A surface Si atom (bonded to 3 Si, and to Hf of the adsorbate; 0.2 Å below the adsorbate-free surface's top heavy atom; one of 2 alike) beside intact adsorbed HfI4 on bare Si(100), with buckled dimers (p(2×2)) (coverage 0.85 per nm²) was studied in r²SCAN+rVV10, where its d_min(Si–Si) equals 2.34 Å, its Si-Si bond length (max) equals 2.42 Å and its Si–Hf bond length to the adsorbate equals 2.69 Å.